Computed values

rev-vdW-DF2 run on reaction (EtCp)* → cyclo[C(CHCH3)CHCHCHCH]* + H* on Ni/Si-terminated NiSi(111) (remark: the barrier may be too low, as DFT didn't follow the whole path) finished: C-H distance in the transition state (breaking bond) = 2.04 Å, magnitude of the transition state's imaginary frequency (rigid slab) = 146 cm-1, net Bader charge on the adsorbate in the transition state = -1.91 e, zero-point correction to the forward barrier = -0.21 eV
RPBE//rev-vdW-DF2 run on breakdown of Rh(CO)3 already adsorbed on rhodium (111) into Rh(CO)2* and CO* finished: activation barrier from the adsorbed reactant = 0.09 eV
r²SCAN+rVV10//rev-vdW-DF2 run on star-C4 adsorbed on Si-terminated TaSi2(10-12), star-C4: three bare carbon atoms around a fourth (remark: the same calculation in rev-vdW-DF2 missed its lab check) finished: formation energy (against CH4(g) and H2(g)) = 6.55 eV
r2SCAN run on amorphous InGaZnO_x (In/Ga/Zn molar ratio 1/3/2), O atom (bonded to 2 Ga and 1 Zn at 1.83 to 2.06 Å), defect-free, melt-quenched sample 3 (remark: such values missed their lab check; a learned potential made the glass) finished: quadrupole coupling C_Q of ¹⁷O = 4.13 MHz, field-gradient asymmetry η = 0.49
optB88-vdW//rev-vdW-DF2 run on reaction 13 NiSi2(s) + Ni(acac)2(g) → 14 NiSi(s) + 2 SiO2(s) + 10 SiC(s) + 7 H2(g), acac: acetylacetonate (remark: this method missed its lab check, putting depositions too far uphill) finished: electronic reaction energy = -16.66 eV, reaction free energy with each gas at 1 bar (200 °C) = -20.26 eV, reaction free energy with each gas at 1 bar (300 °C) = -20.69 eV, reaction free energy with each gas at 1 bar (400 °C) = -21.13 eV
dielectric-dependent range-separated hybrid r²SCAN run on a vacancy of W beside an adatom of H in free-standing monolayer 2H-WS2 finished: most stable charge with Fermi level in mid gap = 0.00 e, highest stable charge = 1 e, lowest stable charge = -2 e
transition-state theory on rev-vdW-DF2//r²SCAN+rVV10 run on Ge-terminated Si(001)-(2×1), clean apart from the reaction site, with Ge as the top atomic layer, reaction SiHCl2* → SiHCl* + Cl* (decomposition of an adsorbed fragment; the group's Cl moves to a surface Ge atom that is three or more bonds from its site, and its Si atom bonds to a surface Ge atom that is two bonds from its site) at the two atoms of one dimer (Ge-SiHCl2 and Ge-H), 2.36 nm² surface cell (remark: r2SCAN+rVV10 missed its lab check on barriers; a state with two lone dangling bonds may have a lower, spin-polarized form) finished: log10 of the rate constant of crossing the barrier in s⁻¹ (400 °C) = 6.5, log10 of the rate constant of crossing the barrier in s⁻¹ (600 °C) = 7.9, log10 of the rate constant of crossing the barrier in s⁻¹ (800 °C) = 8.7, log10 of the rate constant of crossing the barrier in s⁻¹ (1000 °C) = 9.3
ωB97M-V/C-PCM//B3LYP-D4 run on GaCl2(H2O)–PH2 + H2O (aqueous Ga–P cleavage, GaP cluster model), model with 3 extra explicit waters, bond hydrolysis in pure water (remark: this method missed its lab check; includes the metal's uptake of water; the metal may hold too few waters) finished: Gibbs energy of the reactant complex relative to the separated reactants (25 °C) = -9.6 kJ/mol, Gibbs energy of the first transition state relative to the separated reactants (H transfer, 25 °C) = 52.2 kJ/mol, Gibbs energy of the intermediate relative to the separated reactants (with the bond whole and no new group other than water on the metal, 25 °C) = 5.8 kJ/mol, Gibbs energy of the product complex relative to the separated reactants (25 °C) = -12.6 kJ/mol
DD-PBE0 run on interstitial H in a non-crystalline In-Ga-Zn mixed oxide (In:Ga:Zn = 1:2:1 by moles of metal), Δμ = 0 relative to ½H2, E_F = CBM, sample 1 with 171 atoms (remark: a learned potential made the glass; the activation energy is too high, to judge by measurements) finished: lowest formation energy plus long-range migration barrier (charge +1) = 0.94 eV
r²SCAN+rVV10 run on AlN (wurtzite), Mg content 4.17% and Ta content 2.08% of cation sites, fully relaxed Al45Mg2TaN48 supercell, one special quasi-random structure finished: density = 3.478 g/cm³, effective polar phonon frequency (perpendicular to c) = 666 cm-1, effective polar phonon frequency (along c) = 603 cm-1
PBEsol run on silicon-doped Hf0.5Zr0.5O2 in the polar Pca2_1 phase, Si on 6.25% of cation sites, in-plane cell vectors of the polar phase's (001) plane scaled by 0% biaxial strain, own orientation of lowest energy, one special quasi-random Hf15Zr15Si2O64 cell (remark: not checked against measurements) finished: calculated band gap (counting any defect levels) = 3.96 eV
rev-vdW-DF2 run on the reaction SiCl* + H* → HCl* + Si* on Co/Si-terminated CoSi(100) (remark: not checked against measurements) finished: reaction energy (each species adsorbed separately) = 0.96 eV
optB88-vdW//rev-vdW-DF2 run on the reaction HCOOH* + F* → HCOO* + HF* on Mo(110) (remark: the same calculation in rev-vdW-DF2 missed its lab check; the top lies below the separated reactants or products) finished: activation barrier from the separately adsorbed reactants = 0.40 eV
PBEsol on rescaled r²SCAN geometries run on iridium monosilicide (space group Pnma, no. 62), isolated [001] nanowire with a diameter of 0.59 nm, made, 12-atom Ir6Si6 repeat unit (remark: this method missed its lab check on elements' work functions; partly reconstructed from the ideal cut) finished: work function = 4.65 eV
r²SCAN on HSE06 geometries run on baddeleyite-type hafnium oxide, interstitial iron atom (Fe_i), charge 0, spin 1, about C1 symmetry, nucleus: Hf with 7 O at 2.09 to 2.25 Å and 1 Fe at 2.62 Å, 2.62 Å from the atom with the most spin finished: net spin on the atom (in its Voronoi cell) = -0.083 electrons
PBEsol run on YNi3Ga2 (space group P6/mmm, no. 191), r2SCAN lattice parameters and atomic positions finished: mean Fermi velocity = 4.58 ×10⁵ m/s
r²SCAN+rVV10 run on hydrogenated amorphous silicon, with 10% H (modelled as H12Si108), reaction Si-Si + H2O → Si-OH + H-Si of one molecule with one Si-Si bond, at one 2.35 Å bond picked as typical, with the attacked Si bonded to 4 Si, and the leaving Si to 4 Si at angles of 98°, 100° and 102° to the bond (remark: a learned potential made the glass; other bonds change too; some cells of the glass have a lower form; the highest of 3 saddles) finished: zero-point correction to the transition-state energy (relative to the free gas and the empty glass) = -0.10 eV
DLPNO-CCSD(T)/CBS//B3LYP-D4 plus ωB97M-V/SMD solvation run on exchange reaction Ge(OH)3(OGeF2(OH)) + H3PO4 → P(O)(OH)2(OGeF2(OH)) + Ge(OH)4 in aqueous medium, 1 M undissociated species in pure water, implicit solvent only (remark: checked against only a few measurements) finished: Gibbs energy of reaction at 25 °C = 15.7 kJ/mol
r²SCAN+rVV10 with HSE06 band edges run on zinc-blende GaSb (space group F-43m), C on Ga's site, in the growth that favours it most, with chemical potentials relative to the elements of 0 eV for C and -0.42 eV for Ga (remark: an unsure finite-size correction; not checked against measurements) finished: formation energy with Fermi level at valence band top (charge -1) = 4.81 eV
HSE06 run on diamond cubic silicon, tellurium–fluorine complex (Te_Si–F_i), most favourable atomic arrangement for each defect charge finished: change in formation energy at a hydrostatic volume change of -1.5% (charge +1, Fermi level at the valence band top) = 200 meV, change in formation energy at a hydrostatic volume change of +1.5% (charge +1, Fermi level at the valence band top) = -195 meV, change in formation energy at -2% biaxial strain in the (001) plane in the most favourable orientation (charge +1, Fermi level at the valence band top) = 430 meV, change in formation energy at +2% biaxial strain in the (001) plane in the most favourable orientation (charge +1, Fermi level at the valence band top) = -161 meV, change in formation energy at -1% strain under uniaxial stress along [110] in the most favourable orientation (charge +1, Fermi level at the valence band top) = 147 meV, change in formation energy at +1% strain under uniaxial stress along [110] in the most favourable orientation (charge +1, Fermi level at the valence band top) = -43 meV
PBEsol ΔSCF on r²SCAN geometries run on zinc blende gallium arsenide, nitrogen–oxygen complex (N_As–O_As), charge +1, atom: Ga with 1 N at 1.97 Å and 2 As at 2.45 Å, 2.0 Å from the defect (remark: such values missed their lab check, which had only other elements; one k-point can split like atoms by about 0.3 eV) finished: core-level Ga 2p binding-energy shift (relative to the perfect crystal) = 0.93 eV
CCSD(T)//ωB97X-D3(BJ) run on electron-induced dipolar dissociation of gaseous ZrHCl3 into H⁻ and ZrCl3⁺ (remark: not checked against measurements) finished: thermochemical threshold energy at 0 K = 10.09 eV
rev-vdW-DF2 run on dissociation of adsorbed CH2CCHCCH2 into adsorbed CH2CCHCCH and H on the Al/Ni-terminated NiAl(110) surface (remark: not checked against measurements) finished: reaction energy (each species adsorbed separately) = 0.30 eV
r²SCAN+rVV10 run on freestanding (001)-oriented rutile TiO2 (P42/mnm) film 10 cation layers thick, -2% equibiaxial strain, adsorbate-free (remark: not checked against measurements) finished: mean cation Bader charge in cation layer 1 (counted from the face with the higher vacuum level) = 2.22 e, mean cation Bader charge in cation layer 2 (counted from the face with the higher vacuum level) = 2.32 e, mean cation Bader charge in cation layer 3 (counted from the face with the higher vacuum level) = 2.33 e, mean cation Bader charge in cation layer 4 (counted from the face with the higher vacuum level) = 2.35 e, mean cation Bader charge in cation layer 5 (counted from the face with the higher vacuum level) = 2.35 e, mean cation Bader charge in cation layer 6 (counted from the face with the higher vacuum level) = 2.35 e
scalar-relativistic r²SCAN run on an isolated pair of neutral C and Pb atoms, lowest electronic state found finished: energy of the next electron configuration found above the lowest (1.5 Å apart) = 0.90 eV, energy of the next electron configuration found above the lowest (1.6 Å apart) = 0.26 eV, energy of the next electron configuration found above the lowest (1.8 Å apart) = 0.71 eV, energy of the next electron configuration found above the lowest (2 Å apart) = 0.52 eV
r²SCAN+rVV10 run on AlN in the NaCl (B1) structure containing 16.7% calcium and 16.7% zirconium on the metal sites, fully relaxed Al32Ca8Zr8N48 supercell, one special quasi-random structure (remark: this method missed its lab check) finished: energy relative to the wurtzite phase = 224.1 meV per formula unit
HSE06 run on α-quartz silica (space group P3221, no. 154), bromine-for-oxygen substitution (Br_O), total spin moment of 0 μB in the +1 charge state and 1 μB in the 0 charge state (remark: one vibration describes it poorly; from an extrapolated curve; such barriers missed their lab check, and real ones can be far lower) finished: classical capture barrier from the configuration-coordinate curves (electron capture at charge +1) = 0.35 eV, Marcus capture barrier (electron capture at charge +1) = 0.13 eV, Marcus capture barrier (hole capture at charge 0) = 0.24 eV
rev-vdW-DF2 run on AlH3Cl* + WO2Cl* → WHO2Cl* + AlH2Cl* on W(110) (remark: this method puts whole depositions too far uphill) finished: reaction energy (each species adsorbed separately) = 0.23 eV
r²SCAN + one-dimensional multiphonon theory with HSE06 coupling run on sinoite (disilicon dinitride oxide), silicon vacancy (V_Si), total spin moment of 1 μB in the +1 charge state and 0 μB in the 0 charge state (remark: from an extrapolated curve; near or past the s-wave limit, so it only shows fast capture; such values missed their lab check badly, and real capture can be far faster) finished: direct multiphonon capture cross-section at 300 K (hole capture at charge 0) = 2.4e-14 cm²
harmonic transition-state theory on optB88-vdW//rev-vdW-DF2 run on SiHOC(CH3)(CHC(CH3)(O))* → acac* + SiH* on Cu(111), acac: acetylacetonate (remark: the same calculation in rev-vdW-DF2 missed its lab check on barriers) finished: log10 of the forward rate constant in s⁻¹ (200 °C) = 4.5, log10 of the forward rate constant in s⁻¹ (300 °C) = 5.9, log10 of the forward rate constant in s⁻¹ (400 °C) = 6.9, log10 of the backward rate constant in s⁻¹ (300 °C, per site at unit coverages) = 10.4
B3LYP-D4/C-PCM run on fourth transition state in the aqueous cleavage of the Si-O bond of SiF3-OSi(OH)3 (a cluster model of SiO2) by water (helped by NH3), 3 further explicit waters, etchant at 1 mol/L, associative path; at this point: 3 H transfers finished: Si-O distance (bond to the leaving group) = 1.824 Å, magnitude of the imaginary frequency = 579 cm-1
PBE0-D3(BJ) on r²SCAN+rVV10 geometries run on hybrid organosilica glass (SiCOH) with CH2 substituted for one in four bridging oxygens (simulation cell Si32C16O48H32), reaction Si-C + HF → Si-F + H-C of one molecule with one Si-C bond, at one 1.87 Å Si–C linkage selected for a low-energy final state, target Si bonded to 2 O and 2 C, leaving C to 2 H and 2 Si, with Si–C–X angles of 107°, 111° and 116° (remark: the glass is a bond-switching model) finished: calculated gap of the cell at Γ (before the molecule comes) = 7.13 eV, calculated gap of the cell at Γ (with the molecule beside it, before it reacts) = 7.24 eV, calculated gap of the cell at Γ (at the transition state) = 7.26 eV, calculated gap of the cell at Γ (in the product) = 7.38 eV